Calculated properties

1. Li6SbAs [P4/mmm], 1 + 1 superlattice: WC atomic volume 15.8 Å3/atom